Q: What does r²SCAN on r²SCAN+rVV10 geometries give for a surface W atom (bonded to 10 W, and to 2 C of the adsorbate; level with the adsorbate-free surface's top heavy atom; one of 2 alike) beside intact adsorbed HfCp(NMe2)3 on adsorbate-free W(110) (coverage 0.88 per nm²) (remark: partly dissociated, with a bond stretched by over 18%)?
A: The ground-state Bader charge of W is 0.28 e and the Q_Bader of W (final state, incl. core-hole charge) is -0.33 e.